1. AsCuO6Sr2 in Fm-3m, no. 225, constrained to the Sr2CuSbO6 lattice: GGA-PBEsol DOS within ~0.2 eV of EF 0.753 states/eV per atom
2. HfPtS4 in P2/m, no. 10: HSE theoretical Eg (direct) 1.938 eV
3. Al2ClN in P3m1, no. 156: DFT-LDA (remark: doubtful) DOS within ~0.4 eV of EF 0.097 states/eV per atom
4. GeN2OSi in Cm, no. 8: GGA-PBEsol theoretical E_gap 3.55 eV
5. FeLa2O6Ti in R-3, no. 148: MS2 magnetic moment 0.01 μ_B/atom
6. TaNbC2 in R-3m, +1.2% biaxial strain in the (0001) plane: GGA-PBEsol out-of-plane strain ε⊥ for the (0001) orientation -0.888 %
7. As4Ga5Sb in Cm, no. 8, uniaxially strained by +3% along [010]: PET-OMat-S (machine-learned potential) cell volume per atom 25.4 Å³/atom
8. La in Im-3m, no. 229, pressurized to 4 GPa: GGA-PBEsol DOS within ~0.2 eV of EF 2.672 states/eV per atom, mean Fermi velocity ⟨vF⟩ 3.436 10⁵ m/s